PBEsol predicts that Mn3Co3Si2 (P-4m2, No. 115) has a DOS within ~0.2 eV of E_F of 1.044 states/eV per atom, a DOS spin polarization near E_F of -29.27 % and a largest single-site spin moment (m_max) of 2.226 μ_B.
PBEsol gives MgZnW2O8 (P2, No. 3) ([001] axis strained uniaxially by -1.2%) a longest Zn bond length in the first coordination shell of 2.202 Å and a mean strain normal to the load axis of 0.393 %.
rev-vdW-DF2 gives Na2BaMgPNO8 (P3) a calculated E_g (direct) of 4.522 eV.
r2SCAN gives B2NSb (P3m1) (+1% biaxial strain in the (0001) plane) a mean atomic volume of 12 Å^3/atom.
PBE+D3(BJ) gives Sn3ReS8 (P-6m2, No. 187) a mass per unit volume of 5.360 g/cc, a mean nearest-neighbor separation of 2.552 Å, a cell parameter a of 3.490 Å, a lattice parameter c of 23.46 Å and a mean bond length between the Sn site and its 6 nearest neighbours of 2.589 Å.
PBE gives MgCo6Ge6 (P6/mmm, No. 191) a magnetic moment of 0.0 μB/atom.
PET-OMat-S (machine-learned potential) predicts that ZnCr2Te4 (Fd-3m, No. 227) has a bulk elastic modulus of 51 GPa.
PBE predicts that Y2TaNbO8 (C2, No. 5) (biaxial ε_∥ = +2%, (001) plane) (remark: doubtful) has an effective mass of electrons of 3.29 mₑ.
PET-OMat-S (machine-learned potential) gives CoAgSn2 (Pmn2_1, No. 31) a polycrystalline shear modulus in the Voigt-Reuss-Hill approximation of 15.41 GPa and an aggregate Young's modulus Y (VRH) of 42.82 GPa.
RPBE predicts that PtAgCu2 (C2/m, No. 12) has a DOS within ~0.2 eV of E_F of 0.352 states/eV per atom and an average v_F of 7.378 10⁵ m/s.
PET-OMat-S (machine-learned potential) predicts that MnAl4 (Im-3m, No. 229) has a mean atomic volume of 18 Å^3/atom.
r2SCAN gives TiHfCN (Pm, No. 6) ([001] axis strained uniaxially by +0.8%) a mean atomic volume of 11 Å^3/atom.